DFT results

## RuFeIr4 [Pmmm], neutral Ir-site vacancy (V_Ir) (next to 1 Fe, 7 Ir and 4 Ru), cell size N_atoms = 36
hybrid DFT (HSE06) results
remark: doubtful
total spin moment m_s of the cell: 19.83 μ_B

## ordered In0.5Sc0.5N [Pmc21], neutral In-site vacancy (V_In), cell size N_atoms = 32
DFT (LDA) results
total spin moment m_s of the cell: 3 μ_B
maximum local spin moment: 0.590 μ_B

## HfV2MoO6 [R3], Ta dopant on a vanadium site (Ta_V) (site 1 of 2), substituted fraction x = 1/8
DFT (PBEsol) results
remark: doubtful: it relaxed to a cell whose proportions differ from the given one's by over 8%
total spin moment m_s of the cell: 7.849 μ_B
maximum local spin moment: 1.829 μ_B

## Rb2LiLuCl6 [Fm-3m], O dopant on a Cl site (O_Cl), substituted fraction x = 1/24
DFT (r2SCAN) results
total spin moment m_s of the cell: 1 μ_B
maximum local spin moment: 0.814 μ_B

## Ta2VO6 [C2/m], S dopant on an O site (S_O) (next to 1 Ta), substituted fraction x = 1/24
DFT (LDA) results
total spin moment m_s of the cell: 12 μ_B
maximum local spin moment: 2.712 μ_B

## KLa2TaO6 [R3], Mo dopant on a Ta site (Mo_Ta), substituted fraction x = 1/4
DFT (r2SCAN) results
total spin moment m_s of the cell: 1 μ_B
maximum local spin moment: 0.567 μ_B

## SrB2PtO6 [R-3], Ge dopant on a B site (Ge_B), x_Ge = 7.14%
r²SCAN+D3(BJ) results
total spin moment m_s of the cell: 1 μ_B
maximum local spin moment: 0.184 μ_B

## IGZO (InGaZnO4) [R3m], Li dopant on an In site (Li_In), substituted fraction x = 1/4
DFT (PBEsol) results
total spin moment m_s of the cell: 2 μ_B

## PbCdSe2 [R3m], P dopant on a Se site (P_Se) (3-fold site), substituted fraction x = 1/14
DD-RSH-CAM results
total spin moment m_s of the cell: 1 μ_B
maximum local spin moment: 0.221 μ_B

## tetragonal WO3 [P4/ncc], Co substituting for W, 1 in 8
BLYP results
total spin moment m_s of the cell: 3 μ_B
maximum local spin moment: 1.074 μ_B

## thortveitite (scandium disilicate), Re dopant on a Sc site (Re_Sc), substituted fraction x = 1/8
r²SCAN+rVV10 results
total spin moment m_s of the cell: 2 μ_B
maximum local spin moment: 1.253 μ_B

## In5Ga2As7 [R3m], neutral Ga-site vacancy (V_Ga) (site 2 of 2), cell size N_atoms = 42
DFT (r2SCAN) results
remark: doubtful: the moment doesn't fit the electron count, so bands are partly filled on this k-mesh
total spin moment m_s of the cell: 1.222 μ_B
maximum local spin moment: 0.246 μ_B

## La2ZrO5 [Cmcm], neutral La-site vacancy (V_La), cell size N_atoms = 32
DFT (PBEsol) results
total spin moment m_s of the cell: 1 μ_B
maximum local spin moment: 0.533 μ_B

## Mg2ScVO6 [R3], neutral Mg-site vacancy (v_Mg) (site 1 of 2), cell size N_atoms = 40
MS-B86bl results
total spin moment m_s of the cell: 2 μ_B
maximum local spin moment: 0.573 μ_B

## tribarium tungstate (Ba3WO6) [P21/c], N dopant on an O site (N_O) (site 1 of 3), x_N = 8.33%
LAK results
total spin moment m_s of the cell: 1 μ_B
maximum local spin moment: 0.581 μ_B

## NaPb2O6I [P21/c], F substituting for O (site 3 of 3), 1 in 24
r²SCAN+rVV10 results
total spin moment m_s of the cell: 1 μ_B
maximum local spin moment: 0.181 μ_B

## sulphur trioxide (SO3) [P21/c], Fe dopant on a S site (Fe_S), substituted fraction x = 1/8
LDA+U results
total spin moment m_s of the cell: 2 μ_B
maximum local spin moment: 1.610 μ_B

## Ni2Mo3O8 [P63mc], neutral O-site vacancy (V_O) (next to 3 Mo), cell size N_atoms = 26
SOGGA11 results
total spin moment m_s of the cell: 8 μ_B
maximum local spin moment: 1.564 μ_B

## Sr4P2ClBr [P2/m], neutral Li interstitial (Li_i), cell size N_atoms = 32
DFT (LDA) results
remark: doubtful
total spin moment m_s of the cell: 0.000 μ_B
maximum local spin moment: 0.000 μ_B

## tetragonal barium molybdate, Au dopant on a Mo site (Au_Mo), substituted fraction x = 1/4
PBEsol+U results
total spin moment m_s of the cell: 3 μ_B
maximum local spin moment: 0.612 μ_B

## nickel(II) tungstate (NiWO4) [P2/c], C dopant on an O site (C_O) (next to 2 Ni and 1 W), substituted fraction x = 1/16
DFT (r2SCAN) results
remark: not the ground state
total spin moment m_s of the cell: 8 μ_B
maximum local spin moment: 1.678 μ_B

## 2H-ScCuO2, vanadium dopant on a Cu site, x_V = 25%
r²SCAN+SOC results
remark: doubtful: the moment doesn't fit the electron count, so bands are partly filled on this k-mesh
total spin moment m_s of the cell: 2.48 μ_B
maximum local spin moment: 2.054 μ_B
largest magnitude of the atomic orbital moment μ_L: 0.053 μ_B

## Ga3Al4N7 [C2/m], Hg dopant on an Al site (Hg_Al) (site 2 of 2), substituted fraction x = 1/16
DFT (LDA) results
remark: doubtful: the moment doesn't fit the electron count, so bands are partly filled on this k-mesh
total spin moment m_s of the cell: 0.823 μ_B
maximum local spin moment: 0.125 μ_B

## cubic double perovskite Ba2ZnReO6, La dopant on a Ba site (La_Ba), substituted fraction x = 1/8
r²SCAN+rVV10 results
total spin moment m_s of the cell: 5 μ_B
maximum local spin moment: 0.682 μ_B

## beta-KP2SbSe6 [P21], Sr dopant on a K site (Sr_K), substituted fraction x = 1/4
DFT (r2SCAN) results
total spin moment m_s of the cell: 1 μ_B
maximum local spin moment: 0.321 μ_B

## Ge2As2Te5 [P-3m1], Mo substituting for Ge, 1 in 8
rVV10 results
remark: doubtful: the moment doesn't fit the electron count, so bands are partly filled on this k-mesh
total spin moment m_s of the cell: 3.178 μ_B
maximum local spin moment: 2.207 μ_B

## β-magnesium pyrovanadate, As dopant on an O site (As_O) (site 2 of 7), x_As = 7.14%
DFT (r2SCAN) results
total spin moment m_s of the cell: 1.001 μ_B
maximum local spin moment: 0.892 μ_B

## MoVSe4 [Pmma], neutral Se-site vacancy (v_Se) (next to 1 Mo and 2 V), cell size N_atoms = 24
DFT (LDA) results
remark: doubtful
total spin moment m_s of the cell: 0.006 μ_B

## KBaVF6 [P3m1], neutral F-site vacancy (v_F) (site 2 of 2), cell size N_atoms = 27
DFT (r2SCAN) results
total spin moment m_s of the cell: 7 μ_B
maximum local spin moment: 2.022 μ_B

## Si5CGe4 [I-4], vanadium dopant on a Si site (next to 1 C), substituted fraction x = 1/15
mTASK results
total spin moment m_s of the cell: 1 μ_B
maximum local spin moment: 1.735 μ_B

## yttrium scandate (YScO3) [R3], neutral Sc-site vacancy (V_Sc) (site 2 of 2), cell size N_atoms = 30
r²SCAN+D3(BJ)-ATM results
total spin moment m_s of the cell: 3 μ_B
maximum local spin moment: 0.761 μ_B

## H3GaNF3 [C2], Zn substituting for Ga, 1 in 6
DFT (LDA) results
total spin moment m_s of the cell: 1 μ_B
maximum local spin moment: 0.469 μ_B